crystal  case  theory  remark  ¹⁷O quadrupole coupling C_Q (eQV_zz/h) [MHz]
amorphous InZnO_x (In/Zn = 1/3)  O atom (bonded to 4 Zn; 2.89 Å from the defect) at an O vacancy holding one H (charge +1; as H on metal; the missing O was bonded to 1 In and 3 Zn; nearest metals In at 1.9 Å, Zn at 2.0 Å, Zn at 2.0 Å, Zn at 2.3 Å and Zn at 3.4 Å)  HSE06 on r2SCAN geometries  such values missed their lab check; a learned potential made the glass; includes a lasting rearrangement of the glass  2.53
low-density amorphous structure of InGaZnO₄ at 5.24 grams per cubic centimetre  O atom (bonded to 2 Ga and 1 Zn; 3.72 Å from the defect) at interstitial H (charge +1; as a hydroxyl; nearest metals In at 2.6 Å, Zn at 2.7 Å, Zn at 2.7 Å, Zn at 2.7 Å and Ga at 3.3 Å)  HSE06 on r2SCAN geometries  such values missed their lab check; a learned potential made the glass  5.60